{"formula": "clean β-Ga2O3(010) surface", "case": "surface Ga atom (bonded to 3 O, and to Cl of the adsorbate; level with the adsorbate-free surface's top heavy atom) beside intact adsorbed MoO2Cl2, coverage 0.73 per nm²", "xc": "PBEsol ΔSCF on r²SCAN+rVV10 geometries", "remark": "its lab check passed, but had no case like this; the surface is metastable, as it has a lower form; at best metastable, as a reacted form is lower", "Ga 2p3/2 CLS relative to the substrate component [eV]": 0.08}
{"formula": "pristine (101) facet of anatase TiO2", "case": "Ga atom (bonded to 3 C, and to O of the surface) of intact adsorbed GaEt3, coverage 0.86 per nm²", "xc": "r²SCAN ΔSCF on r²SCAN+rVV10 geometries", "remark": "not checked against measurements", "Ga 2p3/2 XPS binding-energy shift referenced to Ga bonded to 3 C in gaseous Ga(C2H5)3 [eV]": -1.51, "initial-state part of the Ga 2p3/2 shift (relative to Ga bonded to 3 C in gaseous GaEt3) [eV]": -0.23, "final-state (screening) part of the Ga 2p3/2 shift (relative to Ga bonded to 3 C in gaseous GaEt3) [eV]": -1.28}
{"formula": "α-cristobalite SiO2(101) surface with 4.9 Cl atoms per nm²", "case": "Ga atom (in C2H6Ga; bonded to 2 C, and to Cl of the surface) of reacted GaMe3 (split into C2H6ClGa (with Cl from the slab, with no bond to the surface) and CH3 (on Si)), coverage 0.61 per nm²", "xc": "r²SCAN ΔSCF on r²SCAN+rVV10 geometries", "remark": "not checked against measurements; other products may be lower", "Ga 2p3/2 binding energy shift relative to Ga bonded to 3 C in gas-phase trimethylgallium [eV]": 0.30, "initial-state component of the Ga 2p3/2 core-level shift (CLS) with respect to Ga bonded to 3 C in the free GaMe3 molecule [eV]": 1.05, "core-hole screening contribution to the Ga 2p3/2 BE shift, referenced to Ga bonded to 3 C in gaseous TMG [eV]": -0.75}